crystal & space group & system & method & result \\
\hline
Zr$_3$PbO$_4$F$_6$ & Fm$\bar{3}$m, #225 & biaxially strained by +1.5% in the (001) plane & DFT-PBEsol & ΔE vs. the undeformed cell 3.415 meV atom⁻¹; average in-plane stress (tensile positive) 3.419 GPa \\
Co$_4$Mn & R$\bar{3}$m, #166 & - & MACE-MPA-0 (machine-learned potential) & Voigt–Reuss–Hill shear modulus 86.68 GPa; Hill-averaged Young's modulus 220.0 GPa; elastic constant C$_{11}$ 306.1 GPa; elastic constant C$_{12}$ 103.9 GPa; elastic constant C$_{13}$ 71.63 GPa; elastic constant C$_{33}$ 322.2 GPa \\